DFT results

polar orthorhombic HfO2 (Pca21), (Si_Hf + Ti_Hf) complex, charge -3, spin 3/2, about C1 symmetry, nucleus: Ti with 7 O at 2.19 to 2.40 Å, part of the defect and with the most spin; r2SCAN on HSE06 geometries (remark: transition-metal guests' couplings missed their lab check; a state with opposed spins is lower; the ground state is unsure; the electron may be partly the host's own; the orbital term is left out, and may be large; in a test radical the isotropic part was over 25% off the all-electron value); axial component of the ⁴⁷Ti hyperfine tensor, (A∥ − a_iso)/2: -1.44 MHz